[HSE06 ΔSCF on r2SCAN geometries] baddeleyite-type hafnium(IV) oxide, Ba-S pair (Ba_Hf–S_O), charge +2, on the O site with 3 Hf at 2.04 to 2.14 Å, atom: Ba with 9 O at 2.34 to 3.15 Å and 1 S at 3.14 Å, part of the defect (remark: such values missed their lab check, which had only other elements): Ba 3d XPS chemical shift vs. Ba on the Hf site (q = -2) = 2.73 eV